DFT results

According to SG4, cubic AgIrZrSc (F-43m, no. 216) has a near-Fermi-level density of states (DOS, window half-width ≈ 0.2 eV) of 0.813 states/eV per atom and an average electron speed at the Fermi level of 3.382 10⁵ m/s. At the HSE06 level, monoclinic Al2In3BAs6 (Cm, no. 8) shows a calculated bandgap energy of 0.53 eV. At the PET-OMAD-S (machine-learned potential) level, monoclinic ordered Cs0.5K0.5AlTe2 (C2, no. 5) shows a mean atomic volume of 37.7 Å³ per atom. According to BEEF-vdW, the orthorhombic Ga2Ag5Ba (010) surface (Immm, no. 71) (11.3 Å thin film) (remark: doubtful: it includes the strain energy of another functional's geometry) has an E_surf of 0.70 J/m^2. According to r²SCAN+D3(BJ), an atomically thin sheet of orthorhombic TiS3 (Cmcm, no. 63) (3-layer) has an electron band mass of 0.63 m_e. According to LDA, the tetragonal Pt5Ru3 (110) surface (P4/mmm, no. 123) (3.8 Å thin film) (remark: doubtful) has a near-Fermi-level density of states (DOS, window half-width ≈ 0.2 eV) of 1.394 states/eV per atom. At the PBEsol level, monoclinic GaLa3B (C2/m, no. 12) (remark: doubtful: a reported test of magnetic order or of stability may not show what is said of it) shows a mean atomic volume of 24.7 Å³ per atom. According to PBEsol, the hexagonal Au2YMg (10-10) surface (P6_3/mmc, no. 194) (12.0 Å thin film) (remark: doubtful) has a near-Fermi-level density of states (DOS, window half-width ≈ 0.2 eV) of 0.563 states/eV per atom. According to vdW-DF-C09, orthorhombic Ta6C5N (Amm2, no. 38) (remark: doubtful: it includes the strain energy of another functional's geometry) has a formation enthalpy of -0.47 eV per atom. According to vdW-DF3-opt2, the (001) surface of Pb4Se3Te (P21/m) (10.1 Å film) has a conduction band minimum below the vacuum level of 4.05 eV. According to HSE06, the rhombohedral ordered In0.5Al0.5Te (11-20) surface (R3m, no. 160) (6.1 Å thin film) (remark: doubtful: this k-mesh is coarse for a metal) has an ionization potential (IP) of 4.84 eV. At the PBEsol level, the hexagonal ZnPtBa (11-20) surface (P-6m2, no. 187) (13.2 Å thin film) shows an electron work function of 2.95 eV. According to PBEsol, the cubic Zn2HfSc (110) surface (Fm-3m, no. 225) (4.6 Å thin film) has a near-Fermi-level density of states (DOS, window half-width ≈ 0.2 eV) of 1.517 states/eV per atom. At the HSE06 level, tetragonal Ru4Cu4V (I4/mmm, no. 139) (remark: doubtful: it includes the strain energy of another functional's geometry) shows an excess enthalpy over a mechanical mixture of I4/mmm VRu8 and I4/mmm VCu8 of 143.0 meV/atom. At the r2SCAN level, monoclinic AlKS2 (C2/c, no. 15) shows a calculated bandgap energy of 4.07 eV. According to HSE06, Ca substituting for Sc in K2ScRuO6 (Fm-3m) (1 in 4) (remark: doubtful: the cells may be in different spin or electronic states, so their differences needn't come from the stated change) has a near-Fermi-level density of states (DOS, window half-width ≈ 0.4 eV) of 0.249 states/eV per atom.